{"formula": "amorphous In-Ga-Zn oxide (In:Ga:Zn = 2:1:1)", "case": "In atom (bonded to 6 O; 3.81 Å from the defect) at an O vacancy (charge 0; the missing O was bonded to 4 In; nearest metals In at 1.9 Å, In at 2.2 Å, In at 2.6 Å, In at 2.7 Å and Zn at 3.2 Å)", "xc": "r²SCAN", "remark": "such values missed their lab check, which had only other elements; a learned potential made the glass", "C_Q (e²qQ/h) of ¹¹⁵In [MHz]": 243, "quadrupole asymmetry parameter η": 0.79}
{"formula": "amorphous mixed oxide of indium, gallium and zinc in the atomic proportions 3:1:2", "case": "In atom (bonded to 5 O; 3.85 Å from the defect) at interstitial H (charge -1; as H on metal; nearest metals In at 1.8 Å, In at 2.1 Å, Zn at 2.6 Å, Ga at 3.1 Å and In at 3.2 Å)", "xc": "HSE06 on r2SCAN geometries", "remark": "such values missed their lab check, which had only other elements; a learned potential made the glass; usually not the lowest form at this charge", "C_Q (e²qQ/h) of ¹¹⁵In [MHz]": -357}